DFT results

ferroelectric LiNbO3 [R3c]; r²SCANh; calculated energy band gap 4.89 eV [measured: optical gap 3.72 eV (single crystal, nominally pure, congruent composition (Li-deficient), optical transmission edge)]
cubic ordered Mg0.75Zn0.25Se [No. 215]; r²SCAN, at 300 K with vibrations; equilibrium volume at room temperature (r2SCAN + phonons) 25.59 Å^3/atom
rhombohedral In3GeO6 [No. 148]; anisotropic Eliashberg theory in r²SCAN; anisotropic Migdal–Eliashberg critical temperature T_c calculated with r²SCAN 0.0 K
Zr3Si [P42/n], (120) surface; r2SCAN meta-GGA; surface formation energy 1.86 J/m²
AlCl3 [C2/m]; HSE06, without spin-orbit coupling; calculated photodiode E_g 6.58 eV
β′-arsenic tritelluride [No. 11]; r²SCAN+rVV10; mass per unit volume 6.18 g/cc; energy relative to competing phases 16 meV/atom; crystal binding energy relative to isolated atoms 2.72 eV/atom [measured: As2Te3 (C2/m): cohesive energy 2.64 eV per atom (heats of formation); As2Te3 (monoclinic, C2/m): density 6 g/cm³ (single crystal, 293 K)]
Cd4TeSe3 [Pmm2]; phonons at Γ and the response to a field (r²SCAN+rVV10); static permittivity entered in the AMSET transport calculation 10.2; effective polar phonon energy 24 meV
hexagonal Ta2Co3Si (10-12) surface [No. 194]; r2SCAN meta-GGA; electron work function 4.12 eV